At the GGA-PBEsol level, Co substituting for Ni (site 4 of 6) in Mn4FeNi15 (P4/mmm) (3.33% Co) shows a lattice constant a of 3.495 Å, a lattice constant c of 17.56 Å, a mean distance from the doped site to its 12 nearest neighbours of 2.474 Å and a change in volume per atom of -0.230 %. According to r²SCAN, a vanadium dopant on a Nb site (site 2 of 2) in Nb₂TiSiC₄ (P3m1) (1 in 8) has a lattice constant a of 3.307 Å, a lattice constant c of 10.75 Å, a mean distance from the doped site to its 4 nearest neighbours of 1.939 Å and a change in volume per atom of -1.565 %. At the r²SCAN level, a sheet of GeGaSbSe shows a lattice constant a of 3.961 Å and a height between the outermost atoms of 4.741 Å. According to r²SCAN, In_{Al} in Ca₂Rh₃Al (R3̄m) (1 in 4) has a lattice constant a of 5.558 Å, a lattice constant c of 12.18 Å, a mean distance from the doped site to its 6 nearest neighbours of 2.678 Å and a change in volume per atom of 2.000 %. At the HSE06 level, YMoN₃ (C2/c) shows a lattice constant a of 10.96 Å, a lattice constant b of 9.467 Å and a lattice constant c of 6.220 Å. At the r²SCAN level, Y₂ScIn₃Se₆ (C2/m) shows a lattice constant a of 7.050 Å, a lattice constant b of 12.20 Å and a lattice constant c of 8.039 Å. At the r²SCAN level, Te_{Sb} in Sc₄AsSbBi₂ (P2/m) (1 in 4) shows a lattice constant a of 7.152 Å, a lattice constant b of 4.115 Å, a lattice constant c of 7.189 Å, a mean distance from the doped site to its 6 nearest neighbours of 2.945 Å and a change in volume per atom of -0.007 %. According to HSE06, Pd_{Si} in MgCu₂SiS₄ (Pmn2₁) (1 in 4) has a lattice constant a of 7.577 Å, a lattice constant b of 6.408 Å, a lattice constant c of 6.251 Å, a mean distance from the doped site to its 4 nearest neighbours of 2.310 Å and a change in volume per atom of -0.059 %. According to r²SCAN, Ti_{Zr} (13-fold site) in Fe₂Zr₃Si₄ (C2/m) (1 in 9) has a lattice constant a of 9.832 Å, a lattice constant b of 3.903 Å, a lattice constant c of 7.496 Å, a mean distance from the doped site to its 13 nearest neighbours of 2.817 Å and a change in volume per atom of -1.343 %. At the r²SCAN level, Co2PdNi (I-4m2) shows a lattice constant a of 3.706 Å and a lattice constant c of 6.936 Å. At the GGA-PBEsol level, Mn_{Ti} in L21 TiCo₂Al (1 in 8) shows a lattice constant a of 5.747 Å, a mean distance from the doped site to its 8 nearest neighbours of 2.478 Å and a change in volume per atom of -0.797 %. At the r²SCAN level, F substituting for O (site 4 of 4) in YLuTa2O8 (C2) (12.5% F) shows a lattice constant a of 6.833 Å, a lattice constant b of 10.90 Å, a lattice constant c of 5.104 Å, a mean distance from the doped site to its nearest neighbour of 2.123 Å and a change in volume per atom of 0.924 %. According to GGA-PBEsol, Ge₃Si₂C (P3m1) has a lattice constant a of 3.705 Å, a lattice constant c of 9.189 Å, a density of 4.349 g/cm³, a mean distance to the nearest neighbour of 2.189 Å and a shortest distance between two atoms of 1.982 Å. According to r²SCAN, Ba₆PtNi (P3̄1c) has a lattice constant a of 7.800 Å and a lattice constant c of 14.89 Å. According to r²SCAN, Se_{P} (site 1 of 2) in GaAlPSb (Pm) (1 in 8) has a lattice constant a of 5.737 Å, a lattice constant b of 4.175 Å, a lattice constant c of 8.249 Å, a mean distance from the doped site to its 4 nearest neighbours of 2.585 Å and a change in volume per atom of 1.169 %. At the r²SCAN level, Cl substituting for Se in VSnS3Se (Ima2) (25% Cl) shows a lattice constant a of 7.618 Å, a lattice constant b of 10.32 Å, a lattice constant c of 6.845 Å, a mean distance from the doped site to its 4 nearest neighbours of 2.835 Å and a change in volume per atom of 0.634 %. According to r²SCAN, La₃Sb (Pm3̄m) has a lattice constant a of 5.002 Å. According to r²SCAN, P_{Se} in Cd₂ZnSeTe₂ (Cm) (1 in 6) has a lattice constant a of 7.626 Å, a lattice constant b of 13.29 Å, a lattice constant c of 7.188 Å, a mean distance from the doped site to its 4 nearest neighbours of 2.412 Å and a change in volume per atom of -0.843 %. At the r²SCAN level, In_{Pd} (4-fold site) in ZrPd₆Si₄ (P6̄m2) (1 in 18) shows a lattice constant a of 7.169 Å, a lattice constant c of 3.757 Å, a mean distance from the doped site to its 4 nearest neighbours of 2.623 Å and a change in volume per atom of 1.706 %. At the HSE06 level, Na₄GaI₅ (C2/m) shows a lattice constant a of 15.33 Å, a lattice constant b of 4.612 Å, a lattice constant c of 11.32 Å, a density of 3.796 g/cm³, a mean distance to the nearest neighbour of 3.252 Å and a β of the conventional cell of 119.5 °. According to r²SCAN, Br substituting for Zn (site 1 of 2) in beta-ZnP2 (P21/c) (1 in 16) has a lattice constant a of 8.934 Å, a lattice constant b of 7.269 Å, a lattice constant c of 7.570 Å, a mean distance from the doped site to its 4 nearest neighbours of 2.738 Å and a change in volume per atom of 1.860 %. At the r²SCAN level, Cl_{S} (site 1 of 2) in Ag₂In₂S₃Se (C2) (1 in 12) shows a lattice constant a of 13.06 Å, a lattice constant b of 5.923 Å, a lattice constant c of 6.034 Å, a mean distance from the doped site to its 4 nearest neighbours of 2.886 Å and a change in volume per atom of 2.147 %. According to r2SCAN+D3(BJ), Zn substituting for Ta in 1T-TaS2 (P-3m1) (5.56% Zn) has a lattice constant a of 3.383 Å, a lattice constant c of 5.899 Å, a mean distance from the doped site to its 6 nearest neighbours of 2.485 Å and a change in volume per atom of 0.874 %. According to r²SCAN, Bi_{Ti} in Ti₂GeN (P6₃/mmc) (6.25% Bi) has a lattice constant a of 3.079 Å, a lattice constant c of 13.03 Å, a mean distance from the doped site to its 3 nearest neighbours of 2.677 Å and a change in volume per atom of 4.839 %.